Simulation summary

ωB97X-D3(BJ) gives gaseous SeMe(SMe)⁺ (doublet, cation of: (methanethiolato)(methyl)selenium) a r(Se-C) (center to ligand) of 1.935 angstrom, a Se–S separation of 2.106 angstrom and an angle between the Se–C and Se–S bonds of 98 °.
ωB97X-D3(BJ) gives gaseous SeMe(SMe)⁻ (doublet, anion of: (methanethiolato)(methyl)selenium) a r(Se-C) (center to ligand) of 1.952 angstrom, a Se–S separation of 2.807 angstrom and an angle between the Se–C and Se–S bonds of 87 °.
ωB97X-D3(BJ) predicts that gaseous SeMeCl (name: chloro(methyl)selenium) has a Se–C separation of 1.930 angstrom, a Se–Cl separation of 2.159 angstrom and an angle between the Se–C and Se–Cl bonds of 97 °.
PBE0-D3(BJ) gives gaseous Se(CF3)2 a central-atom-to-ligand Se-C distance of 1.967 angstrom, a q_IAO of the central Se of 0.15 e and a Bader charge of the central Se atom of 0.34 e.
ωB97X-D3(BJ) predicts that gaseous Se(CF3) (name: (trifluoromethyl)selenium) has a Se–C separation of 1.952 angstrom.